β-Si3N4(0001) (6.0 NH2/nm², 6.0 NH/nm²), surface N atom (bonded to 2 H and Si, and to Hf of the adsorbate; 0.1 Å above the adsorbate-free surface's top heavy atom; one of 3 alike) beside the adsorbed product of the step Hf-N-H* + Ti(NMe2)4 → Hf-N-Ti(NMe2)3* + HNMe2 (earlier: HfCl4 binds at N-H and loses Cl as HCl, then NH3 replaces the grafted group's Cl with NH2, releasing HCl (three times)), areal coverage of 0.67 per square nanometer
functional: PBEsol ΔSCF on r2SCAN+rVV10 geometries
remark: its lab check passed, but had no case like this; the product may have lower forms
N 1s core ionization energy (relative to the vacuum level of the surface with no adsorbate, calibrated using one experimental peak): 402.17 eV
ΔBE(N 1s) vs. the substrate peak: 1.62 eV

hydroxylated α-cristobalite SiO2(101) (single silanols, 4.9 OH/nm²), N atom (in C2H9N2Si; bonded to 2 H and N; accepting an H bond from O, donating an H bond to O) of the adsorbed product of the step O-SiMe2(NMe2)* + N2H4 → O-SiMe2(NHNH2)* + HNMe2 (earlier: SiMe2(NMe2)2 binds at O-H and loses NMe2 as HNMe2), areal coverage of 0.61 per square nanometer
functional: HSE06 ΔSCF on r2SCAN+rVV10 geometries
remark: its lab check passed, but had no case like this; the product may have lower forms
N 1s core ionization energy (relative to the vacuum level of the surface with no adsorbate, calibrated using one experimental peak): 406.01 eV